Calculated properties

With rev-vdW-DF2, we obtain for tetragonal SeTe$_{2}$Zn$_{3}$ (I-4m2) (uniaxial strain ε = +1.2% along [001]) a reciprocal of the direction-averaged inverse hole effective mass of 0.177 m_0. Calculations on monoclinic MgO$_{5}$Zn$_{4}$ (Cm) (under biaxial strain of +2% in the (100) plane, other dimensions fixed) with GGA-PBE yield a reciprocal of the direction-averaged inverse hole effective mass of 0.538 m_0, an energy relative to the unstrained structure of 8.219 meV/atom and an average in-plane stress (σ$_{xx}$ + σ$_{yy}$)/2 (tensile > 0) of 5.368 GPa. Calculations on Cs2Ge2Cl3Br3 (Cm) (+1.5% shear strain between [001] and [010]) with DFT-LDA (remark: doubtful: the gap is so narrow that the bands may be inverted) yield a reciprocal of the direction-averaged inverse hole effective mass of 0.029 m_0. With GGA-PBEsol, we obtain for Sr2ZrTiO6 (I4/m) a reciprocal of the direction-averaged inverse hole effective mass of 2.091 m_0.